First-principles data

At the AM05 level, a neutral Sc vacancy in ScGa2AlN4 (P-4m2) (32-atom cell) (remark: doubtful: the moment doesn't fit the electron count, so bands are partly filled on this k-mesh) shows a net spin magnetic moment per cell of 0.878 μB and a largest atomic spin magnetic moment of 0.187 μB.
According to r2SCAN+rVV10, Au substituting for Pt in Ca2Pt3Sn (R-3m) (1 in 12) has a substitutional energy of 0.69 eV.
According to HSE06, a (100) film of Mg2Ru2Sn (about 10 Å thick (on the ordered crystal's own axes), with Cd for the outermost Mg) (remark: doubtful: the cells may be in different spin or electronic states, so their differences needn't come from the stated change) has an E_vac − E_F of 3.96 eV.
According to HISS+SOC, a (10-10)-oriented film of CaHgSn (thickness: approx. 8 Å) has a theoretical E_gap of 0.00 eV.
According to MACE-MPA-0 (machine-learned potential), a neutral H interstitial in SrPt3Ga2 (P6/mmm) (36-atom cell, from the pure elements) has a defect formation enthalpy ΔH_f of 0.18 eV.
At the LDA level, a neutral native S interstitial (S(i)) in La4Cu4O4SSe3 (P4mm, #99) (32-atom host supercell, chemical potentials taken from the elemental phases) (remark: doubtful: it includes the strain energy of another functional's geometry) shows a defect formation enthalpy ΔH_f of 0.55 eV.
According to HSE12s, NaSnF2Br (P2_1/m, #11) has a theoretical E_gap of 4.10 eV.
At the PBEsol level, Ba6Sr5CaMg4 (C2/m, #12) shows a density of states within about 0.4 eV of the Fermi energy of 1.274 states/eV per atom and a ΔE_mix vs. Immm Ba3Sr3Mg2 and Immm Ba3Ca3Mg2 of 2.670 meV per atom.
According to MACE-MPA-0 (machine-learned potential), Ca2ZrSnPN3 (Pm) has a shear sound speed (polycrystalline) of 3.315 km/s and an elastic Debye temperature θ_D of 438.3 K.
According to LDA, the (100) surface of Pb2CdS3 (Imm2, #44) (8.4-Å-thick slab) has a CBM depth below vacuum of 3.88 eV.
At the r2SCAN+rVV10 level, the (010) surface of LaScNiS3 (P2_1/m, #11) (3.7-Å-thick slab) shows an ionization potential of 4.17 eV.
According to PBEsol, Mo3Cr (P4/mmm, #123) has an elastic stiffness constant C33 of 487.9 GPa, an elastic stiffness constant C44 of 95.00 GPa, an isotropic Poisson ratio (VRH) of 0.313, a longitudinal wave speed c_L in a polycrystal of 6.639 km/s, a shear sound speed (polycrystalline) of 3.465 km/s and an elastic Debye temperature θ_D of 474.9 K.
At the PBEsol level, the (100) surface of AgCuAl2Se4 (I-42m, #121) (8.4-Å-thick slab) shows a CBM depth below vacuum of 4.92 eV.
According to LDA, PtSeS (P2/m) (remark: doubtful: it includes the strain energy of another functional's geometry) has a ΔE_mix vs. R-3m PtS2 and R-3m PtSe2 of 4.199 meV per atom.
According to LDA, a Se atom occupying a P lattice site (SeP) (next to 2 Ga and 2 In) in InGa2Al2P5 (I-4m2, #119) (Se doping level: 10%) has a theoretical largest spacing between adjacent energy levels near the Fermi level of 1.177 eV and a theoretical gap between the highest occupied and lowest unoccupied levels of 0.000 eV.
At the HSE06 level, the (110) surface of WMoGe2Si2 (P4/mmm, #123) (9.2-Å-thick slab) shows an E_vac − E_F of 4.27 eV.
At the PBEsol level, Ti2SiAs3 (P-4m2, #115) shows a density of states within about 0.4 eV of the Fermi energy of 0.328 states/eV per atom.
At the r2SCAN+SOC level, the (100) surface of SrScSn (P4/nmm, #129) (4.8-Å-thick slab) shows an E_vac − E_F of 2.74 eV.
At the HSE06 level, OsRuRh8 (P2/m, #10) shows a density of states within about 0.4 eV of the Fermi energy of 0.857 states/eV per atom, a G_Hill of 191.3 GPa, an isotropic Young's modulus in the Voigt–Reuss–Hill (VRH) scheme of 476.9 GPa, a maximum zone-centre vibrational frequency of the computational cell of 239.5 cm-1, an isotropic Poisson ratio (VRH) of 0.246 and a longitudinal wave speed c_L in a polycrystal of 6.436 km/s.
According to rMS-RPBEl, MnFeCo2As2 (Pmc2_1, #26) has a density of states within about 0.4 eV of the Fermi energy of 0.567 states/eV per atom, a spin polarisation in the vicinity of the Fermi level of -3.98 % and a largest atomic spin magnetic moment of 3.601 μB.
At the r2SCAN level, a neutral O vacancy (site 3 of 3) in Li2MnSiO4 (Pmn21) (32-atom cell) shows a net spin magnetic moment per cell of 20 μB and a largest atomic spin magnetic moment of 4.243 μB.
At the HSE06 level, the (110) surface of L21 HfNi2Ga (8.5-Å-thick slab) shows a density of states within about 0.2 eV of the Fermi energy of 0.312 states/eV per atom.
At the HSE06 level, the (110) surface of RuPt2Ni2Al5 (P4mm) (6.4 Å film) shows an E_vac − E_F of 4.85 eV.
At the r2SCAN level, a neutral Ba vacancy (VBa) (12-fold site) in Ba4Nb3O10 (I4/mmm, #139) (cell size N_atoms = 34) shows a density of states within about 0.4 eV of the Fermi energy of 0.222 states/eV per atom.